Relaxed structures from a DFT study of BCl3 adsorbed on bare Ni(100)

They can include metastable forms and reference structures, such as a clean host or a free molecule. Learned potentials proposed many of the starting structures, and made any amorphous part.

A slab (BCl3Ni64, net moment 48 μB), relaxed in r2SCAN+rVV10 with the first 32 atoms held:
68
Lattice="9.8011 0 0 0 9.8011 0 0 0 26" pbc="T T F"
Ni 1.225 1.225 5
Ni 3.675 1.225 5
Ni 6.126 1.225 5
Ni 8.576 1.225 5
Ni 1.225 3.675 5
Ni 3.675 3.675 5
Ni 6.126 3.675 5
Ni 8.576 3.675 5
Ni 1.225 6.126 5
Ni 3.675 6.126 5
Ni 6.126 6.126 5
Ni 8.576 6.126 5
Ni 1.225 8.576 5
Ni 3.675 8.576 5
Ni 6.126 8.576 5
Ni 8.576 8.576 5
Ni 0 0 6.733
Ni 2.45 0 6.733
Ni 4.901 0 6.733
Ni 7.351 0 6.733
Ni 0 2.45 6.733
Ni 2.45 2.45 6.733
Ni 4.901 2.45 6.733
Ni 7.351 2.45 6.733
Ni 0 4.901 6.733
Ni 2.45 4.901 6.733
Ni 4.901 4.901 6.733
Ni 7.351 4.901 6.733
Ni 0 7.351 6.733
Ni 2.45 7.351 6.733
Ni 4.901 7.351 6.733
Ni 7.351 7.351 6.733
Ni 1.225 1.225 8.482
Ni 3.676 1.232 8.491
Ni 6.132 1.216 8.495
Ni 8.563 1.222 8.492
Ni 1.232 3.676 8.491
Ni 3.662 3.662 8.509
Ni 6.121 3.675 8.484
Ni 8.59 3.663 8.508
Ni 1.217 6.132 8.495
Ni 3.675 6.121 8.484
Ni 6.122 6.122 8.483
Ni 8.58 6.129 8.491
Ni 1.222 8.563 8.491
Ni 3.663 8.591 8.508
Ni 6.13 8.58 8.491
Ni 8.591 8.591 8.499
Ni 4.919 2.444 10.149
Ni 7.339 2.474 10.15
Ni 2.445 4.918 10.149
Ni 7.348 4.913 10.148
Ni 2.475 7.339 10.149
Ni 4.914 7.348 10.148
Ni 4.877 9.798 10.149
Ni 2.487 2.487 10.229
Ni 9.769 2.46 10.216
Ni 4.902 4.902 10.156
Ni 9.798 4.877 10.15
Ni 7.37 7.369 10.183
Ni 9.745 9.745 10.236
Ni 2.46 9.769 10.216
Ni 7.322 0.01 10.302
Ni 0.013 7.324 10.301
B 8.519 8.519 11.429
Cl 1.237 1.236 11.789
Cl 9.632 7.449 12.569
Cl 7.466 9.645 12.57

A slab (BCl3Ni64, net moment 48 μB), relaxed in r2SCAN+rVV10 with the first 32 atoms held:
68
Lattice="9.8011 0 0 0 9.8011 0 0 0 26" pbc="T T F"
Ni 1.225 1.225 5
Ni 3.675 1.225 5
Ni 6.126 1.225 5
Ni 8.576 1.225 5
Ni 1.225 3.675 5
Ni 3.675 3.675 5
Ni 6.126 3.675 5
Ni 8.576 3.675 5
Ni 1.225 6.126 5
Ni 3.675 6.126 5
Ni 6.126 6.126 5
Ni 8.576 6.126 5
Ni 1.225 8.576 5
Ni 3.675 8.576 5
Ni 6.126 8.576 5
Ni 8.576 8.576 5
Ni 0 0 6.733
Ni 2.45 0 6.733
Ni 4.901 0 6.733
Ni 7.351 0 6.733
Ni 0 2.45 6.733
Ni 2.45 2.45 6.733
Ni 4.901 2.45 6.733
Ni 7.351 2.45 6.733
Ni 0 4.901 6.733
Ni 2.45 4.901 6.733
Ni 4.901 4.901 6.733
Ni 7.351 4.901 6.733
Ni 0 7.351 6.733
Ni 2.45 7.351 6.733
Ni 4.901 7.351 6.733
Ni 7.351 7.351 6.733
Ni 1.216 1.219 8.494
Ni 3.676 1.23 8.485
Ni 6.122 1.229 8.484
Ni 8.58 1.222 8.491
Ni 1.231 3.675 8.49
Ni 3.662 3.688 8.509
Ni 6.12 3.677 8.484
Ni 8.59 3.688 8.508
Ni 1.225 6.126 8.481
Ni 3.676 6.119 8.492
Ni 6.132 6.135 8.495
Ni 8.564 6.129 8.492
Ni 1.221 8.589 8.491
Ni 3.663 8.561 8.507
Ni 6.13 8.572 8.491
Ni 8.591 8.561 8.499
Ni 2.474 0.012 10.149
Ni 4.914 0.002 10.148
Ni 2.444 2.433 10.149
Ni 7.348 2.438 10.148
Ni 4.919 4.907 10.149
Ni 4.877 7.354 10.149
Ni 4.902 2.45 10.155
Ni 9.798 2.473 10.151
Ni 2.487 4.864 10.228
Ni 7.339 4.877 10.15
Ni 9.77 4.89 10.216
Ni 2.459 7.383 10.217
Ni 9.745 7.408 10.236
Ni 7.369 9.783 10.182
Ni 0.014 0.027 10.302
Ni 7.322 7.342 10.302
B 8.519 8.634 11.428
Cl 1.236 6.114 11.789
Cl 7.476 7.498 12.569
Cl 9.619 9.717 12.569

A slab (BCl3Ni64, net moment 48.2 μB), relaxed in r2SCAN+rVV10 with the first 32 atoms held:
68
Lattice="9.8011 0 0 0 9.8011 0 0 0 26" pbc="T T F"
Ni 1.225 1.225 5
Ni 3.675 1.225 5
Ni 6.126 1.225 5
Ni 8.576 1.225 5
Ni 1.225 3.675 5
Ni 3.675 3.675 5
Ni 6.126 3.675 5
Ni 8.576 3.675 5
Ni 1.225 6.126 5
Ni 3.675 6.126 5
Ni 6.126 6.126 5
Ni 8.576 6.126 5
Ni 1.225 8.576 5
Ni 3.675 8.576 5
Ni 6.126 8.576 5
Ni 8.576 8.576 5
Ni 0 0 6.733
Ni 2.45 0 6.733
Ni 4.901 0 6.733
Ni 7.351 0 6.733
Ni 0 2.45 6.733
Ni 2.45 2.45 6.733
Ni 4.901 2.45 6.733
Ni 7.351 2.45 6.733
Ni 0 4.901 6.733
Ni 2.45 4.901 6.733
Ni 4.901 4.901 6.733
Ni 7.351 4.901 6.733
Ni 0 7.351 6.733
Ni 2.45 7.351 6.733
Ni 4.901 7.351 6.733
Ni 7.351 7.351 6.733
Ni 1.237 1.232 8.481
Ni 3.682 1.216 8.512
Ni 6.11 1.227 8.512
Ni 8.578 1.24 8.494
Ni 1.219 3.685 8.473
Ni 3.674 3.674 8.482
Ni 6.141 3.663 8.502
Ni 8.568 3.666 8.512
Ni 1.218 6.117 8.474
Ni 3.674 6.125 8.483
Ni 6.141 6.137 8.502
Ni 8.567 6.137 8.514
Ni 1.237 8.569 8.48
Ni 3.682 8.584 8.511
Ni 6.111 8.576 8.513
Ni 8.577 8.562 8.493
Ni 0.015 9.8 10.128
Ni 7.352 9.8 10.141
Ni 2.424 -0.001 10.168
Ni 0.027 2.453 10.15
Ni 2.44 2.46 10.152
Ni 4.877 2.492 10.151
Ni 0.001 4.901 10.162
Ni 2.447 4.9 10.159
Ni 4.9 4.899 10.153
Ni 7.349 4.9 10.172
Ni 0.025 7.35 10.152
Ni 2.439 7.341 10.152
Ni 4.875 7.307 10.15
Ni 7.354 2.478 10.306
Ni 7.354 7.327 10.311
Ni 4.935 9.796 10.313
B 6.353 9.766 11.892
Cl 7.278 1.525 12.465
Cl 7.208 8.186 12.494
Cl 4.595 0.013 12.559

A slab (BCl3Ni64, net moment 47.9 μB), relaxed in r2SCAN+rVV10 with the first 32 atoms held:
68
Lattice="9.8011 0 0 0 9.8011 0 0 0 26" pbc="T T F"
Ni 1.225 1.225 5
Ni 3.675 1.225 5
Ni 6.126 1.225 5
Ni 8.576 1.225 5
Ni 1.225 3.675 5
Ni 3.675 3.675 5
Ni 6.126 3.675 5
Ni 8.576 3.675 5
Ni 1.225 6.126 5
Ni 3.675 6.126 5
Ni 6.126 6.126 5
Ni 8.576 6.126 5
Ni 1.225 8.576 5
Ni 3.675 8.576 5
Ni 6.126 8.576 5
Ni 8.576 8.576 5
Ni 0 0 6.733
Ni 2.45 0 6.733
Ni 4.901 0 6.733
Ni 7.351 0 6.733
Ni 0 2.45 6.733
Ni 2.45 2.45 6.733
Ni 4.901 2.45 6.733
Ni 7.351 2.45 6.733
Ni 0 4.901 6.733
Ni 2.45 4.901 6.733
Ni 4.901 4.901 6.733
Ni 7.351 4.901 6.733
Ni 0 7.351 6.733
Ni 2.45 7.351 6.733
Ni 4.901 7.351 6.733
Ni 7.351 7.351 6.733
Ni 1.222 1.23 8.471
Ni 3.675 1.235 8.475
Ni 6.129 1.23 8.472
Ni 8.576 1.219 8.488
Ni 1.225 3.675 8.49
Ni 3.675 3.703 8.529
Ni 6.126 3.675 8.49
Ni 8.576 3.695 8.523
Ni 1.223 6.125 8.476
Ni 3.675 6.122 8.486
Ni 6.128 6.125 8.476
Ni 8.576 6.121 8.496
Ni 3.675 8.548 8.508
Ni 8.576 8.548 8.53
Ni 1.219 8.582 8.48
Ni 6.132 8.582 8.48
Ni 0.006 2.43 10.149
Ni 2.451 2.446 10.149
Ni 4.9 2.446 10.149
Ni 7.345 2.43 10.149
Ni 0.007 0.009 10.153
Ni 2.459 0.018 10.186
Ni 4.892 0.018 10.186
Ni 7.344 0.009 10.153
Ni 2.472 4.887 10.221
Ni 4.879 4.887 10.221
Ni 7.372 4.859 10.219
Ni 9.78 4.86 10.219
Ni 2.475 7.405 10.247
Ni 4.876 7.405 10.247
Ni 7.362 7.38 10.216
Ni 9.791 7.38 10.216
B 3.675 8.674 11.306
Cl 1.183 6.08 11.796
Cl 6.168 6.08 11.796
Cl 3.675 8.704 13.066

A slab (BCl3Ni64, net moment 40.2 μB), relaxed in rev-vdW-DF2 with the first 32 atoms held:
68
Lattice="9.8913 0 0 0 9.8913 0 0 0 26.2392" pbc="T T F"
Ni 1.236 1.236 5.046
Ni 3.709 1.236 5.046
Ni 6.182 1.236 5.046
Ni 8.655 1.236 5.046
Ni 1.236 3.709 5.046
Ni 3.709 3.709 5.046
Ni 6.182 3.709 5.046
Ni 8.655 3.709 5.046
Ni 1.236 6.182 5.046
Ni 3.709 6.182 5.046
Ni 6.182 6.182 5.046
Ni 8.655 6.182 5.046
Ni 1.236 8.655 5.046
Ni 3.709 8.655 5.046
Ni 6.182 8.655 5.046
Ni 8.655 8.655 5.046
Ni 0 0 6.795
Ni 2.473 0 6.795
Ni 4.946 0 6.795
Ni 7.419 0 6.795
Ni 0 2.473 6.795
Ni 2.473 2.473 6.795
Ni 4.946 2.473 6.795
Ni 7.419 2.473 6.795
Ni 0 4.946 6.795
Ni 2.473 4.946 6.795
Ni 4.946 4.946 6.795
Ni 7.419 4.946 6.795
Ni 0 7.419 6.795
Ni 2.473 7.419 6.795
Ni 4.946 7.419 6.795
Ni 7.419 7.419 6.795
Ni 6.184 1.244 8.549
Ni 1.236 3.709 8.55
Ni 6.184 6.174 8.549
Ni 6.191 8.655 8.543
Ni 1.236 1.215 8.579
Ni 3.699 1.229 8.563
Ni 8.663 1.229 8.563
Ni 3.714 3.709 8.554
Ni 6.177 3.709 8.557
Ni 8.652 3.709 8.553
Ni 1.236 6.203 8.579
Ni 3.699 6.19 8.563
Ni 8.663 6.19 8.563
Ni 1.223 8.655 8.611
Ni 3.7 8.655 8.562
Ni 8.675 8.655 8.58
Ni 4.974 0.001 10.232
Ni 7.391 0.003 10.24
Ni 0.002 2.492 10.239
Ni 2.472 2.494 10.246
Ni 7.416 2.477 10.243
Ni 0.002 4.927 10.239
Ni 2.472 4.925 10.246
Ni 7.416 4.942 10.243
Ni 4.974 7.417 10.232
Ni 7.391 7.416 10.24
Ni 2.528 0.052 10.324
Ni 4.943 2.47 10.253
Ni 4.943 4.948 10.253
Ni 2.528 7.366 10.324
Ni 9.872 0.006 10.398
Ni 9.872 7.413 10.398
B 0.465 8.655 11.97
Cl 2.347 8.655 12.315
Cl 9.594 0.32 12.695
Cl 9.594 7.098 12.695

A slab (BCl3Ni64, net moment 40.3 μB), relaxed in vdW-DF2 with the first 32 atoms held:
68
Lattice="10.2343 0 0 0 10.2343 0 0 0 27.1492" pbc="T T F"
Ni 1.279 1.279 5.221
Ni 3.837 1.279 5.221
Ni 6.397 1.279 5.221
Ni 8.955 1.279 5.221
Ni 1.279 3.837 5.221
Ni 3.837 3.837 5.221
Ni 6.397 3.837 5.221
Ni 8.955 3.837 5.221
Ni 1.279 6.397 5.221
Ni 3.837 6.397 5.221
Ni 6.397 6.397 5.221
Ni 8.955 6.397 5.221
Ni 1.279 8.955 5.221
Ni 3.837 8.955 5.221
Ni 6.397 8.955 5.221
Ni 8.955 8.955 5.221
Ni 0 0 7.031
Ni 2.558 0 7.031
Ni 5.118 0 7.031
Ni 7.676 0 7.031
Ni 0 2.558 7.031
Ni 2.558 2.558 7.031
Ni 5.118 2.558 7.031
Ni 7.676 2.558 7.031
Ni 0 5.118 7.031
Ni 2.558 5.118 7.031
Ni 5.118 5.118 7.031
Ni 7.676 5.118 7.031
Ni 0 7.676 7.031
Ni 2.558 7.676 7.031
Ni 5.118 7.676 7.031
Ni 7.676 7.676 7.031
Ni 6.398 1.29 8.843
Ni 1.279 3.838 8.844
Ni 3.844 3.838 8.848
Ni 6.398 6.386 8.843
Ni 6.404 8.955 8.835
Ni 1.275 1.253 8.882
Ni 3.824 1.268 8.862
Ni 8.967 1.268 8.866
Ni 6.391 3.838 8.854
Ni 8.952 3.838 8.85
Ni 1.275 6.423 8.882
Ni 3.824 6.407 8.862
Ni 8.967 6.408 8.866
Ni 1.266 8.955 8.931
Ni 3.825 8.955 8.864
Ni 8.982 8.955 8.885
Ni 5.149 0.003 10.578
Ni 7.641 0.002 10.581
Ni 0.002 2.577 10.584
Ni 2.557 2.585 10.594
Ni 5.114 2.557 10.601
Ni 7.673 2.562 10.591
Ni 0.002 5.099 10.584
Ni 2.557 5.09 10.594
Ni 5.114 5.119 10.601
Ni 7.673 5.113 10.591
Ni 5.149 7.673 10.578
Ni 7.641 7.673 10.581
Ni 2.632 0.08 10.68
Ni 2.632 7.596 10.68
Ni 10.21 7.696 10.776
Ni 10.21 10.214 10.776
B 0.389 8.955 12.483
Cl 2.322 8.955 12.797
Cl 9.895 0.281 13.248
Cl 9.895 7.395 13.248

A slab (BCl3Ni64, net moment 38.7 μB), relaxed in rev-vdW-DF2 with the first 32 atoms held:
68
Lattice="9.8913 0 0 0 9.8913 0 0 0 26.2392" pbc="T T F"
Ni 1.236 1.236 5.046
Ni 3.709 1.236 5.046
Ni 6.182 1.236 5.046
Ni 8.655 1.236 5.046
Ni 1.236 3.709 5.046
Ni 3.709 3.709 5.046
Ni 6.182 3.709 5.046
Ni 8.655 3.709 5.046
Ni 1.236 6.182 5.046
Ni 3.709 6.182 5.046
Ni 6.182 6.182 5.046
Ni 8.655 6.182 5.046
Ni 1.236 8.655 5.046
Ni 3.709 8.655 5.046
Ni 6.182 8.655 5.046
Ni 8.655 8.655 5.046
Ni 0 0 6.795
Ni 2.473 0 6.795
Ni 4.946 0 6.795
Ni 7.419 0 6.795
Ni 0 2.473 6.795
Ni 2.473 2.473 6.795
Ni 4.946 2.473 6.795
Ni 7.419 2.473 6.795
Ni 0 4.946 6.795
Ni 2.473 4.946 6.795
Ni 4.946 4.946 6.795
Ni 7.419 4.946 6.795
Ni 0 7.419 6.795
Ni 2.473 7.419 6.795
Ni 4.946 7.419 6.795
Ni 7.419 7.419 6.795
Ni 1.234 1.239 8.543
Ni 3.709 1.247 8.55
Ni 6.184 1.239 8.543
Ni 1.237 6.183 8.531
Ni 6.182 6.183 8.531
Ni 8.655 1.23 8.555
Ni 1.238 3.708 8.557
Ni 3.709 3.737 8.59
Ni 6.181 3.708 8.558
Ni 8.655 3.725 8.583
Ni 3.709 6.183 8.562
Ni 8.655 6.179 8.562
Ni 3.709 8.637 8.573
Ni 8.655 8.629 8.591
Ni 1.232 8.657 8.556
Ni 6.187 8.657 8.556
Ni 0.004 2.447 10.247
Ni 7.415 2.447 10.247
Ni 2.47 2.461 10.248
Ni 4.949 2.461 10.248
Ni 0.005 0.011 10.25
Ni 2.477 0.019 10.284
Ni 4.941 0.019 10.284
Ni 7.413 0.011 10.25
Ni 2.485 4.93 10.296
Ni 4.933 4.93 10.296
Ni 7.434 4.905 10.293
Ni 9.876 4.905 10.293
Ni 7.425 7.442 10.296
Ni 9.885 7.442 10.296
Ni 2.49 7.462 10.337
Ni 4.929 7.462 10.337
B 3.709 8.725 11.364
Cl 1.187 6.13 11.824
Cl 6.232 6.13 11.824
Cl 3.709 8.773 13.136

A slab (BCl3Ni64, net moment 39.3 μB), relaxed in vdW-DF2 with the first 32 atoms held:
68
Lattice="10.2343 0 0 0 10.2343 0 0 0 27.1492" pbc="T T F"
Ni 1.279 1.279 5.221
Ni 3.837 1.279 5.221
Ni 6.397 1.279 5.221
Ni 8.955 1.279 5.221
Ni 1.279 3.837 5.221
Ni 3.837 3.837 5.221
Ni 6.397 3.837 5.221
Ni 8.955 3.837 5.221
Ni 1.279 6.397 5.221
Ni 3.837 6.397 5.221
Ni 6.397 6.397 5.221
Ni 8.955 6.397 5.221
Ni 1.279 8.955 5.221
Ni 3.837 8.955 5.221
Ni 6.397 8.955 5.221
Ni 8.955 8.955 5.221
Ni 0 0 7.031
Ni 2.558 0 7.031
Ni 5.118 0 7.031
Ni 7.676 0 7.031
Ni 0 2.558 7.031
Ni 2.558 2.558 7.031
Ni 5.118 2.558 7.031
Ni 7.676 2.558 7.031
Ni 0 5.118 7.031
Ni 2.558 5.118 7.031
Ni 5.118 5.118 7.031
Ni 7.676 5.118 7.031
Ni 0 7.676 7.031
Ni 2.558 7.676 7.031
Ni 5.118 7.676 7.031
Ni 7.676 7.676 7.031
Ni 1.279 1.281 8.839
Ni 3.838 1.299 8.843
Ni 6.397 1.281 8.839
Ni 8.955 1.266 8.848
Ni 1.278 6.397 8.838
Ni 6.398 6.397 8.838
Ni 3.838 8.943 8.845
Ni 1.27 8.958 8.85
Ni 6.405 8.958 8.85
Ni 1.282 3.839 8.855
Ni 6.394 3.839 8.856
Ni 3.838 3.882 8.907
Ni 8.955 3.857 8.886
Ni 3.838 6.401 8.86
Ni 8.955 6.389 8.869
Ni 8.955 8.914 8.907
Ni 0.01 0.011 10.599
Ni 2.575 0.021 10.642
Ni 5.101 0.021 10.642
Ni 7.665 0.011 10.599
Ni 0.004 2.52 10.591
Ni 2.555 2.545 10.597
Ni 5.121 2.545 10.597
Ni 7.672 2.52 10.591
Ni 7.705 5.042 10.656
Ni 10.205 5.042 10.656
Ni 2.582 5.108 10.661
Ni 5.094 5.108 10.661
Ni 7.678 7.712 10.661
Ni 10.232 7.712 10.661
Ni 2.597 7.757 10.67
Ni 5.078 7.757 10.67
B 3.838 9.04 11.736
Cl 1.14 6.273 12.324
Cl 6.536 6.273 12.324
Cl 3.838 9.047 13.521
